First-principles data

TASK gives an extra O atom at the dangling bond of a Si atom bound to three C atoms near the interface in model 3 of SiO2 on the (0001) and (000-1) faces of 4H-SiC (4H-SiC(0001) Si-face/SiO2, interface no. 1, 0.7 Å on the semiconductor side) (remark: one site in one model; a lower structure may be missing; the same calculation in HSE06 missed its lab check) a Fermi level above the 4H-SiC VBM at which charge states 0 and -1 have equal formation energy of 0.23 eV.